Simulation summary

## Ga₃Ba₃N₅ [C2/c, monoclinic]
r2SCAN results
E(VB) − E(VB−1): 0.00 eV

## C₁₂H₈FeN₂ [P2₁/m, monoclinic]
r²SCAN+rVV10 results
E(VB) − E(VB−1): 0.00 eV

## Cd2TeS [I-42d]
r²SCAN+rVV10 results
E(VB) − E(VB−1): 0.07 eV

## AuLaTe₂ [P-42₁m, tetragonal]
r²SCAN+rVV10 results
E(VB) − E(VB−1): 0.00 eV

## InTlGeF₆ [P3m1, trigonal]
r2SCAN results
E(VB) − E(VB−1): 1.26 eV

## monoclinic penkvilksite (Na₂TiSi₄O₁₁·2H₂O)
r2SCAN results
E(VB) − E(VB−1): 0.00 eV

## AuP [Imma]
r2SCAN results
E(VB) − E(VB−1): 1.63 eV

## PaYN₂Te [I4mm, tetragonal]
r2SCAN results
E(VB) − E(VB−1): 0.00 eV

## C₁₄H₁₅Cl₂NS [P-1, triclinic]
r²SCAN+rVV10 results
E(VB) − E(VB−1): 0.01 eV

## SeO2 [P212121]
r²SCAN+rVV10 results
E(VB) − E(VB−1): 0.00 eV

## ScAc₃P₂N₆ [P-3m1, trigonal]
r2SCAN results
E(VB) − E(VB−1): 0.49 eV

## Li₂GeAt₄ [C2/m, monoclinic]
r²SCAN+rVV10 results
E(VB) − E(VB−1): 0.26 eV